Computed values

Te diffusion along the Σ9 (221)[1-10] symmetric tilt grain boundary in fcc Ag
functional: r2SCAN
remark: this method missed its lab check
activation energy for diffusion along [1-10] (including any defect formation energy): 0.56 eV
activation energy for diffusion along [11-4] (including any defect formation energy): 0.64 eV